Simulation summary

formula, measured, functional, cell parameter a [Å]
zinc telluride, a = 6.08 Å (zincblende (B3)), r2SCAN meta-GGA, 6.114